Simulation summary

As measured, unstrained Si3N4 (hexagonal) has a density of 3.2 g/cm³ (293 K). According to PBEsol, willemite-II Si3N4 (I-43d) (-2% uniaxial strain along [111]) has a lattice parameter a of 6.428 Å, a volumetric mass density of 3.510 g cm⁻³, an avg. NN distance r$_{NN}$ of 1.736 Å, a minimum first-shell distance around N of 1.734 Å, a maximum first-shell bond length around nitrogen of 1.748 Å and a mean lateral strain ε$_{lat}$ of 0.369 %.
At the SevenNet-0+D3(BJ) (machine-learned potential) level, AlYO$_3$ (R$\bar{3}$c) (+0.75% biaxial strain in the (0001) plane) shows a strain energy of 1.588 meV per atom and a direction-averaged in-plane stress σ$_{ip}$ (positive for tension) of 3.311 GPa.
According to PBE, ZnCdSe$_2$ (P$\bar{4}$m2) has a ΔE relative to P3m1 of -13.93 meV per atom.
At the PBEsol level, a nanosheet of VNb$_2$Mo$_3$S$_{12}$ (+3% biaxial strain in its plane) shows a calculated band gap E$_g$ of 0.00 eV.